{"compound": "C10H15AuClOP", "space_group": "P-1", "method": "r²SCAN+rVV10 shifted to the HSE06 gap", "photon energy hν at the 1 per micron onset of direct absorption [eV]": 4.68, "computed blueshift of the absorption onset from the bandgap [eV]": 0.07, "photon energy hν at the 10 per micron onset of direct absorption [eV]": 4.71, "direct-transition absorption coefficient α(589 nm) [per μm]": 0.00, "ideal solar cell efficiency for a 0.5 μm thick absorber with direct absorption only [%]": 0.0}
{"compound": "La₂Li₂O₂SeTe", "space_group": "P4mm", "method": "r²SCAN shifted to the HSE06 gap", "photon energy hν at the 1 per micron onset of direct absorption [eV]": 3.39, "computed blueshift of the absorption onset from the bandgap [eV]": 0.35, "photon energy hν at the 10 per micron onset of direct absorption [eV]": 3.90, "direct-transition absorption coefficient α(589 nm) [per μm]": 0.00, "ideal solar cell efficiency for a 0.5 μm thick absorber with direct absorption only [%]": 1.9}
{"compound": "ordered CaBr₁.₅Cl₀.₅", "space_group": "C2/m", "method": "r²SCAN+rVV10 shifted to the HSE06 gap", "photon energy hν at the 1 per micron onset of direct absorption [eV]": 6.31, "computed blueshift of the absorption onset from the bandgap [eV]": 0.43, "photon energy hν at the 10 per micron onset of direct absorption [eV]": 6.60, "direct-transition absorption coefficient α(589 nm) [per μm]": 0.00, "ideal solar cell efficiency for a 0.5 μm thick absorber with direct absorption only [%]": 0.0}
{"compound": "TiF₄ (titanium(IV) fluoride)", "space_group": "Pnma", "method": "r²SCAN+rVV10 shifted to the HSE06 gap", "photon energy hν at the 1 per micron onset of direct absorption [eV]": 6.93, "computed blueshift of the absorption onset from the bandgap [eV]": 0.47, "photon energy hν at the 10 per micron onset of direct absorption [eV]": 7.04, "direct-transition absorption coefficient α(589 nm) [per μm]": 0.00, "ideal solar cell efficiency for a 0.5 μm thick absorber with direct absorption only [%]": 0.0}
{"compound": "At₂ClLi₃", "space_group": "Imm2", "method": "r²SCAN+rVV10 shifted to the HSE06 gap", "photon energy hν at the 1 per micron onset of direct absorption [eV]": 4.22, "computed blueshift of the absorption onset from the bandgap [eV]": 0.23, "photon energy hν at the 10 per micron onset of direct absorption [eV]": 5.11, "direct-transition absorption coefficient α(589 nm) [per μm]": 0.00, "ideal solar cell efficiency for a 0.5 μm thick absorber with direct absorption only [%]": 0.0}
{"compound": "C12H13ClN2O", "space_group": "Pmn21", "method": "r²SCAN+rVV10 shifted to the HSE06 gap", "photon energy hν at the 1 per micron onset of direct absorption [eV]": 3.89, "computed blueshift of the absorption onset from the bandgap [eV]": 0.04, "photon energy hν at the 10 per micron onset of direct absorption [eV]": 4.18, "direct-transition absorption coefficient α(589 nm) [per μm]": 0.00, "ideal solar cell efficiency for a 0.5 μm thick absorber with direct absorption only [%]": 0.1}
{"compound": "C₂CeO₆Tl", "space_group": "C2/c", "method": "r²SCAN+U shifted to the HSE06 gap", "photon energy hν at the 1 per micron onset of direct absorption [eV]": 5.48, "computed blueshift of the absorption onset from the bandgap [eV]": 1.03, "photon energy hν at the 10 per micron onset of direct absorption [eV]": 7.34, "direct-transition absorption coefficient α(589 nm) [per μm]": 0.00, "ideal solar cell efficiency for a 0.5 μm thick absorber with direct absorption only [%]": 0.0}
{"compound": "B₃FMg₅O₉", "space_group": "Pnma", "method": "r²SCAN shifted to the HSE06 gap", "photon energy hν at the 1 per micron onset of direct absorption [eV]": 7.88, "computed blueshift of the absorption onset from the bandgap [eV]": 0.61, "photon energy hν at the 10 per micron onset of direct absorption [eV]": 8.92, "direct-transition absorption coefficient α(589 nm) [per μm]": 0.00, "ideal solar cell efficiency for a 0.5 μm thick absorber with direct absorption only [%]": 0.0}
{"compound": "UO₂(O₂)·4H₂O", "space_group": "C2/c", "method": "r²SCAN+rVV10 shifted to the HSE06 gap", "photon energy hν at the 1 per micron onset of direct absorption [eV]": 4.23, "computed blueshift of the absorption onset from the bandgap [eV]": 0.00, "photon energy hν at the 10 per micron onset of direct absorption [eV]": 4.23, "direct-transition absorption coefficient α(589 nm) [per μm]": 0.00, "ideal solar cell efficiency for a 0.5 μm thick absorber with direct absorption only [%]": 0.0}
{"compound": "CCuLiO₃", "space_group": "Ibca", "method": "r²SCAN shifted to the HSE06 gap", "photon energy hν at the 1 per micron onset of direct absorption [eV]": 4.36, "computed blueshift of the absorption onset from the bandgap [eV]": 0.10, "photon energy hν at the 10 per micron onset of direct absorption [eV]": 4.42, "direct-transition absorption coefficient α(589 nm) [per μm]": 0.00, "ideal solar cell efficiency for a 0.5 μm thick absorber with direct absorption only [%]": 0.0}
{"compound": "O₉P₂Ti₂", "space_group": "P-1", "method": "r²SCAN shifted to the HSE06 gap", "photon energy hν at the 1 per micron onset of direct absorption [eV]": 4.85, "computed blueshift of the absorption onset from the bandgap [eV]": 0.06, "photon energy hν at the 10 per micron onset of direct absorption [eV]": 5.05, "direct-transition absorption coefficient α(589 nm) [per μm]": 0.00, "ideal solar cell efficiency for a 0.5 μm thick absorber with direct absorption only [%]": 0.0}
{"compound": "K2SrP4O12", "space_group": "I-4", "method": "r²SCAN shifted to the HSE06 gap", "photon energy hν at the 1 per micron onset of direct absorption [eV]": 8.48, "computed blueshift of the absorption onset from the bandgap [eV]": 0.83, "photon energy hν at the 10 per micron onset of direct absorption [eV]": 9.37, "direct-transition absorption coefficient α(589 nm) [per μm]": 0.00, "ideal solar cell efficiency for a 0.5 μm thick absorber with direct absorption only [%]": 0.0}
{"compound": "tinaksite (Ca₂HK₂NaO₂₀Si₇Ti)", "method": "r²SCAN shifted to the HSE06 gap", "photon energy hν at the 1 per micron onset of direct absorption [eV]": 5.36, "computed blueshift of the absorption onset from the bandgap [eV]": 0.00, "photon energy hν at the 10 per micron onset of direct absorption [eV]": 5.39, "direct-transition absorption coefficient α(589 nm) [per μm]": 0.00, "ideal solar cell efficiency for a 0.5 μm thick absorber with direct absorption only [%]": 0.0}
{"compound": "Cl₅LiPa", "space_group": "C2/c", "method": "r²SCAN+rVV10 shifted to the HSE06 gap", "photon energy hν at the 1 per micron onset of direct absorption [eV]": 4.72, "computed blueshift of the absorption onset from the bandgap [eV]": 1.38, "photon energy hν at the 10 per micron onset of direct absorption [eV]": 6.43, "direct-transition absorption coefficient α(589 nm) [per μm]": 0.00, "ideal solar cell efficiency for a 0.5 μm thick absorber with direct absorption only [%]": 0.1}
{"compound": "C₉H₂₄CoNP₂S", "space_group": "P-1", "method": "r²SCAN+rVV10 shifted to the HSE06 gap", "photon energy hν at the 1 per micron onset of direct absorption [eV]": 4.31, "computed blueshift of the absorption onset from the bandgap [eV]": 0.20, "photon energy hν at the 10 per micron onset of direct absorption [eV]": 4.54, "direct-transition absorption coefficient α(589 nm) [per μm]": 0.00, "ideal solar cell efficiency for a 0.5 μm thick absorber with direct absorption only [%]": 0.0}
{"compound": "Cl₂H₆MnN₂", "space_group": "C2/m", "method": "r²SCAN+U+rVV10 shifted to the HSE06 gap", "photon energy hν at the 1 per micron onset of direct absorption [eV]": 5.29, "computed blueshift of the absorption onset from the bandgap [eV]": 0.53, "photon energy hν at the 10 per micron onset of direct absorption [eV]": 6.32, "direct-transition absorption coefficient α(589 nm) [per μm]": 0.00, "ideal solar cell efficiency for a 0.5 μm thick absorber with direct absorption only [%]": 0.0}
{"compound": "At₂Ca₇H₁₂", "space_group": "P-6", "method": "r²SCAN shifted to the HSE06 gap", "photon energy hν at the 1 per micron onset of direct absorption [eV]": 4.39, "computed blueshift of the absorption onset from the bandgap [eV]": 0.63, "photon energy hν at the 10 per micron onset of direct absorption [eV]": 4.60, "direct-transition absorption coefficient α(589 nm) [per μm]": 0.00, "ideal solar cell efficiency for a 0.5 μm thick absorber with direct absorption only [%]": 0.0}
{"compound": "RbInCl2F2", "space_group": "P4/mmm", "method": "r²SCAN+rVV10 shifted to the HSE06 gap", "photon energy hν at the 1 per micron onset of direct absorption [eV]": 5.44, "computed blueshift of the absorption onset from the bandgap [eV]": 0.55, "photon energy hν at the 10 per micron onset of direct absorption [eV]": 6.18, "direct-transition absorption coefficient α(589 nm) [per μm]": 0.00, "ideal solar cell efficiency for a 0.5 μm thick absorber with direct absorption only [%]": 0.0}
{"compound": "C₁₀H₁₄N₂O₂S", "space_group": "P-1", "method": "r²SCAN+rVV10 shifted to the HSE06 gap", "photon energy hν at the 1 per micron onset of direct absorption [eV]": 4.83, "computed blueshift of the absorption onset from the bandgap [eV]": 0.06, "photon energy hν at the 10 per micron onset of direct absorption [eV]": 4.97, "direct-transition absorption coefficient α(589 nm) [per μm]": 0.00, "ideal solar cell efficiency for a 0.5 μm thick absorber with direct absorption only [%]": 0.0}
{"compound": "GdO₉Ta₃", "space_group": "Pnma", "method": "r²SCAN shifted to the HSE06 gap", "photon energy hν at the 1 per micron onset of direct absorption [eV]": 4.73, "computed blueshift of the absorption onset from the bandgap [eV]": 0.41, "photon energy hν at the 10 per micron onset of direct absorption [eV]": 5.10, "direct-transition absorption coefficient α(589 nm) [per μm]": 0.00, "ideal solar cell efficiency for a 0.5 μm thick absorber with direct absorption only [%]": 0.0}
{"compound": "CdLi₂O₈W₂", "space_group": "P-1", "method": "r²SCAN shifted to the HSE06 gap", "photon energy hν at the 1 per micron onset of direct absorption [eV]": 5.03, "computed blueshift of the absorption onset from the bandgap [eV]": 0.39, "photon energy hν at the 10 per micron onset of direct absorption [eV]": 5.31, "direct-transition absorption coefficient α(589 nm) [per μm]": 0.00, "ideal solar cell efficiency for a 0.5 μm thick absorber with direct absorption only [%]": 0.0}
{"compound": "NaTlF4", "space_group": "P4/mmm", "method": "r²SCAN shifted to the HSE06 gap", "photon energy hν at the 1 per micron onset of direct absorption [eV]": 4.64, "computed blueshift of the absorption onset from the bandgap [eV]": 0.69, "photon energy hν at the 10 per micron onset of direct absorption [eV]": 4.94, "direct-transition absorption coefficient α(589 nm) [per μm]": 0.00, "ideal solar cell efficiency for a 0.5 μm thick absorber with direct absorption only [%]": 0.0}
{"compound": "C₁₄H₂₂", "space_group": "P2₁/c", "method": "r²SCAN+rVV10 shifted to the HSE06 gap", "photon energy hν at the 1 per micron onset of direct absorption [eV]": 5.46, "computed blueshift of the absorption onset from the bandgap [eV]": 0.07, "photon energy hν at the 10 per micron onset of direct absorption [eV]": 5.52, "direct-transition absorption coefficient α(589 nm) [per μm]": 0.00, "ideal solar cell efficiency for a 0.5 μm thick absorber with direct absorption only [%]": 0.0}
{"compound": "Na14Mg2S9", "space_group": "P-3", "method": "r²SCAN shifted to the HSE06 gap", "photon energy hν at the 1 per micron onset of direct absorption [eV]": 3.66, "computed blueshift of the absorption onset from the bandgap [eV]": 0.07, "photon energy hν at the 10 per micron onset of direct absorption [eV]": 4.41, "direct-transition absorption coefficient α(589 nm) [per μm]": 0.00, "ideal solar cell efficiency for a 0.5 μm thick absorber with direct absorption only [%]": 0.7}